DFT results

Calculations on Po2Te3 [R-3m] with r2SCAN+rVV10 yield a formation enthalpy of 0.04 eV/atom. Calculations on CaMn2O3 [P-3m1, trigonal] with r2SCAN+U yield a formation enthalpy of -2.39 eV/atom. With DFT (r2SCAN), we obtain for N10Sc9Zn [P4/m, tetragonal] a formation enthalpy of -1.89 eV/atom. With DFT (r2SCAN), we obtain for Au10CaK [Pmmm, orthorhombic] a formation enthalpy of -0.34 eV/atom. With DFT (r2SCAN), we obtain for Ti2Ta [P6/mmm] a formation enthalpy of 0.05 eV/atom. Calculations on Hf3Pt4S14 [R-3, rhombohedral] with r2SCAN+rVV10 yield a formation enthalpy of -1.00 eV/atom. With DFT (r2SCAN), we obtain for Nb2O3Re [P4/mmm, tetragonal] a formation enthalpy of -1.72 eV/atom. Calculations on Co4LaSb9Sn3 [R3, rhombohedral] with r2SCAN+rVV10 yield a formation enthalpy of -0.28 eV/atom.